Simulation summary

At the AK13 level, BeCdZn2S4 (I-42m) shows a directionally averaged hole effective mass (harmonic mean) of 0.823 m0.

According to HSE06 hybrid DFT, Sc₂BN₃ (#12) has a calculated energy band gap of 0.00 eV.

At the r2SCAN meta-GGA level, Ir5Ni (P4/mmm) (+2% biaxial strain in the (110) plane, other dimensions held) shows a lowest zone-center optical phonon frequency (negative if imaginary) of 68.84 1/cm.

According to HSE06 hybrid DFT, Ta₂NbCN₂ (#8) has a cell volume per atom of 10.9 Å^3/atom.

At the QSGW level, AlB₂N₃ (#119) shows a calculated minimum direct band gap of 5.893 eV.

At the HSEsol level, MgZr₄InC₂ (#187) shows a calculated energy band gap of 0.00 eV.

According to DFT (PBEsol), Ba3SiS4O (R3m) has a calculated minimum direct band gap of 2.781 eV.

According to PET-MAD-S 1.6 (machine-learned potential), Sn₂SiGe₃ (#8) has a formation energy per atom of 0.06 eV per atom.